| Compound | Symmetry | Case | Theory | Remark | Result |
|---|---|---|---|---|---|
| diamond cubic Si | Fd-3m | In on Si's site, charge 0, spin 1/2, about Cs symmetry, nucleus: Si with 4 Si at 2.34 to 2.36 Å, 6.16 Å from the atom with the most spin | DD-PBE0 on HSE06 geometries | the cell is far too small for this state; the isotropic part lacks core polarization | isotropic hyperfine constant a(²⁹Si) -1.35 MHz; ²⁹Si anisotropic hyperfine parameter b (with A∥ = a + 2b) -2.68 MHz |
| Si0.5Ge0.5(100)-(2×1), with one H on each dimer atom | - | etch step (*Ge)2(*GeH)Si(OH) + H2O(g) + H2O(g) → (*Ge)(*GeH)Si(OH)2 + *GeH + H2O(g) (H2O breaking the Si-Ge back bond, with a second H2O as the proton's relay), at the Si that starts bonded to O at 1.66, Ge at 2.39, Ge at 2.39 and Ge at 2.46 Å, whose 2.39 Å bond breaks, 1.22 nm² cell | rev-vdW-DF2//r2SCAN+rVV10 | not checked against measurements; one random arrangement of the alloy | combined adsorption energy E$_{ads}$ of both molecules in the pre-reaction complex (negative if favourable) -0.91 eV; reaction energy from separated reactants to separated products -0.28 eV; ΔE$_{rxn}$ (separated reactants → separated products, best site found) -0.34 eV; reaction energy from separated reactants to adsorbed products -0.66 eV; desorption energy of the gas-phase product 0.37 eV |
| In-Ga-Zn oxide (amorphous, 3:1:2 metal atomic ratio) | - | O atom (neighbours Ga at 1.84 Å (which has 4 O), Ga at 2.05 Å (5 O), Zn at 2.07 Å (5 O), In at 2.30 Å (4 O); 2.94 Å from the defect) at interstitial H (charge -1; as H on metal; nearest metals In at 1.7 Å, Ga at 2.9 Å, In at 3.0 Å, In at 3.4 Å and In at 3.4 Å) | LAK on r2SCAN geometries | such values missed their lab check; a learned potential made the glass; usually not the lowest form at this charge | ¹⁷O quadrupole coupling C_Q (eQV_zz/h) -3.04 MHz; EFG tensor asymmetry 0.57 |
| InGaZnO$_4$ | P2/m, no. 10 | defect pair of a tin atom occupying a gallium lattice site and an oxygen vacancy (Sn$_{\mathrm{Ga}}$–V$_{\mathrm{O}}$), cations ordered, energetically most favourable configuration at each charge | DD-r2SCAN | not checked against measurements | lowest principal value of the force dipole tensor at defect charge q = +1, Fermi level at the top of the valence band (positive when it dilates the crystal) -0.8 eV; middle eigenvalue of the elastic dipole tensor, charge state +1, E$_F$ at the valence band maximum (positive for lattice expansion) 0.2 eV; maximum principal elastic dipole, charge +1, E$_F$ − E$_{VBM}$ = 0 (positive for expansion) 10.7 eV |
| bare Ru(0001) | - | reaction HfCl4 → HfCl3* + Cl* at a full inhibitor layer of 1,2,4-triazole (bound by triazole → C2H3N3*; 3.8 per nm²), 1.57 nm² cell | rev-vdW-DF2//r2SCAN+rVV10 | not checked against measurements; the inhibitors move aside, over an unknown barrier | ΔE, separated reactants → adsorbed products -1.86 eV |
| β-Si3N4(0001) with 6.0 NH2 and 6.0 NH per nm² | - | O atom (in C6H15O3Si; bonded to C and Si; accepting an H bond from N; one of 3 alike) of the adsorbed product of the step N-H* + Si(OEt)4 → N-Si(OEt)3* + EtOH, coverage 0.67 per nm² | HSE06 ΔSCF on r2SCAN+rVV10 geometries | not checked against measurements; the product may have lower forms | O 1s core-level shift (CLS) referenced to O bonded to C and Si in gas-phase tetraethoxysilane -1.24 eV |
| amorphous SiO$_2$ slab bearing 4.1 OH per square nanometer of surface | - | loss peak (mostly the O-H stretch of OH bonded to Si) in the infrared difference spectrum (after less before, reacting groups only, field normal to the surface, 20 cm-1 line width) of the step O-H* + SiMe3Cl → O-SiMe3* + HCl, 1.5 nm² supercell | r2SCAN+rVV10 | not checked against measurements; one small patch, and a learned potential made the glass; the product may have lower forms | infrared (IR) absorption intensity lost per simulation cell, as for one line of the same height 110 km/mol |
| metathesis reaction Pt(CH$_2$CHCH$_2$)$_2$ + SiH$_2$Cl$_2$ → Pt(CH$_2$CHCH$_2$)Cl + SiH$_2$ClCH$_2$CHCH$_2$ in the gas phase | - | - | ωB97M-V//ωB97X-D3(BJ) | not checked against measurements | enthalpy of the singlet transition state for step 2 of 2 relative to the separated reactants at 298 K 80.5 kJ mol⁻¹ |
| elementary step AlH(CH$_3$)$_2$* + TaCl$_5$* → AlH(CH$_3$)$_2$Cl* + TaCl$_4$* on Al-terminated Al$_3$Ta(110) | - | - | r2SCAN+rVV10//rev-vdW-DF2 | this method puts whole depositions too far uphill; the program warned about an electronic state | Δ$_r$E for separately adsorbed species -0.56 eV |
| outward diffusion of O at the Al-terminated γ-TiAl(110) surface | - | indices of the four-atom cell, the most weakly bound atom of an adsorbed layer of 4.4 O atoms/nm² (3 per cell), with the others left on the surface, from its most stable site up to 2.15 Å deep to that on the surface | rev-vdW-DF2 + harmonic transition-state theory | not checked against measurements; the shallow and deep sites lie at nearly one depth | base-10 logarithm of the rate constant in s⁻¹ at 200 °C 3.7; base-10 logarithm of the rate constant in s⁻¹ at 300 °C 5.4; base-10 logarithm of the rate constant in s⁻¹ at 400 °C 6.5 |
| an adatom of Au on free-standing monolayer 2H-MoTe2 | - | - | r2SCAN+rVV10 | not checked against measurements | binding energy of the free neutral atom to the sheet (positive if bound) 1.39 eV |
| Si adatom overlayer on Co(0001) | - | 0.85 nm² surface supercell | r2SCAN+rVV10//rev-vdW-DF2 | not checked against measurements; its magnetic state may differ from rev-vdW-DF2's | adsorbate formation energy averaged over the layer, 11.8 nm⁻², with chemical potentials set by SiH$_4$(g) and H$_2$(g) -0.81 eV; adsorbate formation energy averaged over the layer, 14.1 nm⁻², with chemical potentials set by SiH$_4$(g) and H$_2$(g) -0.73 eV; adsorbate formation energy averaged over the layer, 18.8 nm⁻², with chemical potentials set by SiH$_4$(g) and H$_2$(g) -0.41 eV |
| gaseous Mo(MeCp)(CO)2(NO) | - | - | ωB97M-V//PBE0-D3(BJ) | - | spin multiplicity of the lowest-energy spin state 1 |
| cyclo-CH$_2$CH$_2$CHCHCH adsorbed on W(110) | - | - | rev-vdW-DF2 | - | shortest C–W bond length between adsorbate and surface 2.22 Å; shortest H–W bond length between adsorbate and surface 1.98 Å; length of the longest C-C bond within the adsorbed species 1.54 Å; C–H bond distance in the adsorbate 1.18 Å |
| 7.9 O atoms/nm² at the interface between CsCl-type IrAl(110) and CsCl-type IrAl(110) | - | sequence from the lowest layer up, close-packed atomic rows parallel to each other | r2SCAN | this method missed its lab check; an idealized interface; it has moments that may be an artifact; a lower structure may exist | W$_{sep}$,min 2.81 J/m² |
| first intermediate in the aqueous cleavage of the Si-N bond of Si(NH2)3-NHSi(CH3)3 (a cluster model of SiCN) by water (helped by H3PO4) | - | 3 further explicit waters, etchant at 1 mol/L, associative path; at this point: adduct | ωB97M-V/SMD//B3LYP-D4 | - | bond order (Wiberg) of the Si–N linkage to the departing fragment 0.72; IAO net charge q(Si) of the central atom 1.70 e; IAO partial charge of the leaving nitrogen atom -1.13 e; bond order (Wiberg) of the new Si–O linkage 0.40 |
| monoclinic HfO2 | P21/c | Mg on Hf's site next to N on O's site, charge +2, at a 3-fold site of O, C1 symmetry, local vibrational mode: the 2nd highest of 2, an asymmetric O-N-O stretch | RPBE at r2SCAN's lattice | its lab check passed, but had no case like this | harmonic wavenumber ν̃ 865 cm-1 |
| the reaction CH3C(CH3)OH* → CH3C(CH3)O* + H* on Rh(111) | - | - | optB88-vdW//rev-vdW-DF2 | the same calculation in rev-vdW-DF2 missed its lab check | barrier height from the adsorbed reactant to the transition state 0.74 eV |
| SiC | P6$_3$mc, no. 186 | single Shockley fault with Zhdanov notation (3,1) on (0001), 4H polytype, stacking in Zhdanov notation, counted towards the silicon face | PBEsol on r2SCAN geometries | - | planar fault energy 17.4 mJ/m² |
| rutile GeO$_2$ | - | aluminum atom occupying a germanium lattice site (Al$_{\mathrm{Ge}}$), -1 charge state, 1 × 10²⁰ defects per cm³, excluding scattering by free carriers, isotropic average | PBEsol (partly with r2SCAN force constants) + T-matrix and Boltzmann transport | the same calculation in r2SCAN missed its lab check on dopants that give free carriers | lattice thermal conductivity at 300 K with defect scattering from the mass difference only 42.3 W/m·K |
| As-site-doped InAs (F-43m) with 2.8×10²⁰ Si atoms per cm³ (1.56% of that sublattice) | - | neutral dopants in a periodic supercell, lattice constants fixed at the undoped r2SCAN+rVV10 values, without SOC | r2SCAN | the same calculation in HSE06 missed its lab check | calculated ΔE$_g$ on doping (host-like band edges) -0.010 eV |
| In-Ga-Zn oxide (amorphous, 4:1:1 metal atomic ratio) | - | O atom (bonded to 2 In and 2 Zn; to 2 In and 1 Zn without the defect; 3.82 Å from the defect) at interstitial H (charge -1; as a hydroxyl; nearest metals Zn at 2.5 Å, In at 2.8 Å, In at 2.8 Å, Ga at 3.0 Å and Ga at 3.1 Å) | r2SCAN | such values missed their lab check; a learned potential made the glass; it may ionize in a larger cell; metals trap two of the electrons, and in HSE06 such forms are almost never as stable as charge +1 | ¹⁷O quadrupole coupling C_Q (eQV_zz/h) 1.67 MHz; EFG tensor asymmetry 0.81 |
| rock-salt TiN | Fm-3m | F migration by the vacancy mechanism, path: the lowest for long-range travel, on N's site, paired with a vacancy of N | r2SCAN | a rival form or path lies close; not checked against measurements | activation volume for migration (positive when the barrier increases with pressure) 5.2 Å3; rate of change of the diffusion barrier with equibiaxial tensile strain in the (001) plane, lowest value over orientations -197 meV/%; dE_m/dε for in-plane biaxial strain, (001) plane (ε > 0 in tension, max. over orientations) -94 meV/%; lowest (signed) strain coefficient of the migration energy among orientations, under uniaxial tension along [100] -109 meV/%; largest (most positive) strain coefficient of the migration energy among orientations, under uniaxial tension along [100] -24 meV/% |
| a-WO$_3$ surface (4.1 OH nm⁻²) representing the native oxide of tungsten | - | reaction [C2H3O2]* + HfCl4 → Cl* + [C2H3O2]HfCl3 at a full inhibitor layer of acetic acid (bound by AcOH + OH* → C2H3O2* + H2O; 3.4 per nm²), 1.46 nm² supercell, gas pressure 10 Pa | transition-state theory on optB88-vdW//r2SCAN+rVV10 | not checked against measurements; an unconfirmed saddle; one patch of a glass that a learned potential made; with estimated vibrations | lg(r$_{net}$ / s⁻¹) per site, competing pathways excluded, T = 150 °C -12.1; lg(r$_{net}$ / s⁻¹) per site, competing pathways excluded, T = 250 °C -8.3; lg(r$_{net}$ / s⁻¹) per site, competing pathways excluded, T = 350 °C -7.1 |